Calculated properties

## Ti2Nb3Ru5, (100)-oriented slab, ≈13-Å-thick layer, film plane {211} in the underlying cubic frame, outermost Ru exchanged for Ni
HISS results
calculated band gap E_g: 0.0 eV

## chalcopyrite AgInSe2 in I-42d, Re-on-Ag substitution, 1 out of 10
AM05 results
calculated HOMO-LUMO gap: 0.000 eV

## Hf2TiC2 in C2/m, (001) facet, 11.7-Å-thick slab
r2SCAN results
mean nearest-neighbor separation: 2.114 Å
slab thickness d between the centres of the outermost atoms: 10.40 Å
shortest interatomic distance: 1.931 Å

## CsRbH2 in P4/mmm, K-on-Cs substitution, 1 out of 8
PBEsol results
substitution energy: 0.1 eV